Computed values

Calculations on C5H10ClN3 [P21/c] with r2SCAN+rVV10 yield a mh* (∥ a) of 1.5 m_e, a hole effective mass mh* normal to the (001) plane of 29 m_e and a hole effective mass along b of 37 m_e.
Calculations on C20H24F6N6O2Si [P-1] with r2SCAN+rVV10 yield a hole effective mass at 15° from the normal to the ac plane of 2.2 m_e and a hole effective mass at 13° from [1−11] of 8.3 m_e.
Calculations on InAsO3 [R3m] with r2SCAN yield a basal-plane hole effective mass of 2.2 m_e and a hole effective mass along the c axis of 4.6 m_e.
Calculations on KNa3FeH6 [R-3m] with r2SCAN yield a hole effective mass along the c axis of 4.6 m_e.
With r2SCAN+rVV10, we obtain for GeRbS2SeTl [C2/m] a hole effective mass along b of 0.37 m_e, an effective mass of holes at 4° to the a-axis of 2.8 m_e and a hole mass 4° off the ab-plane normal of 7.9 m_e.
With r2SCAN, we obtain for Ba3Dy2O5Cl2 [I4/mmm] a basal-plane hole effective mass of 0.90 m_e.
With r2SCAN+rVV10, we obtain for AgRbSe [P63/mmc] a basal-plane hole effective mass of 0.29 m_e and a hole effective mass along the c axis of 5.8 m_e.
With r2SCAN, we obtain for B2O6TlY [R-3] a basal-plane hole effective mass of 1.3 m_e and a hole effective mass along the c axis of 2.7 m_e.
Calculations on Na2Ni3Se4 [Fmmm] with r2SCAN yield a hole effective mass along b of 0.77 m_e, a mh* (∥ a) of 2.1 m_e and a hole effective mass along the c axis of 2.2 m_e.
Calculations on Ti3TeS8 [R-3m] with r2SCAN+rVV10 yield a basal-plane hole effective mass of 0.80 m_e and a hole effective mass along the c axis of 9.3 m_e.
Calculations on F8In2Ti [C2/m] with r2SCAN+U+rVV10 yield a hole effective mass along the c axis of 0.72 m_e, a hole effective mass along b of 2.3 m_e and a mh* (⊥ bc plane) of 32 m_e.
Calculations on As2K2LiLu [Ibam] with r2SCAN+rVV10 yield a mh* (∥ a) of 0.56 m_e, a hole effective mass along the c axis of 0.60 m_e and a hole effective mass along b of 9.8 m_e.
With r2SCAN+U+rVV10, we obtain for VN2F4 [P2/m] a hole effective mass along b of 2.9 m_e.
With r2SCAN+U, we obtain for MgMn3O14P4 [P21/c] a hole eff. mass (5° from bc-plane normal) of 21 m_e and a hole effective mass along b of 43 m_e.
With r2SCAN+rVV10, we obtain for Cd2ClP [I-42d] a basal-plane hole effective mass of 2.2 m_e and a hole effective mass along the c axis of 1.3 m_e.
With r2SCAN+U, we obtain for CaCoF5 [Cm] an effective mass of holes at 5° to the a-axis of 22 m_e and a hole mass 5° off the ab-plane normal of 29 m_e.
With r2SCAN, we obtain for Nb3O24P6Ta [R3] a basal-plane hole effective mass of 26 m_e and a hole effective mass along the c axis of 11 m_e.
With r2SCAN+rVV10, we obtain for C15H11BrN2O [P-1] a hole effective mass at 19° from the normal to the ac plane of 2.6 m_e, a hole effective mass at 20° from [11−1] of 13 m_e and a hole effective mass at 12° from [101] of 22 m_e.
Calculations on AgNd3Se7Si [P63] with r2SCAN+rVV10 yield a basal-plane hole effective mass of 0.74 m_e and a hole effective mass along the c axis of 3.4 m_e.
With r2SCAN+rVV10, we obtain for Al2Br8CsCu [P-3] a basal-plane hole effective mass of 16 m_e and a hole effective mass along the c axis of 27 m_e.
With r2SCAN+U, we obtain for DyFeGe2O7 [C2/m] a hole effective mass along b of 6.2 m_e, a mh* (∥ a) of 14 m_e and a hole effective mass mh* normal to the (001) plane of 33 m_e.
Calculations on GeRhTe [P21/c] with r2SCAN yield a hole effective mass at 2° from the c axis of 0.18 m_e, a hole effective mass along b of 0.48 m_e and a hole eff. mass (2° from bc-plane normal) of 1.1 m_e.
Calculations on F7K3Mo [Cm] with r2SCAN+U yield a hole mass 4° off the ab-plane normal of 46 m_e and a hole effective mass along b of 49 m_e.
With r2SCAN+U, we obtain for GeNiO3 [R-3] a basal-plane hole effective mass of 5.6 m_e and a hole effective mass along the c axis of 21 m_e.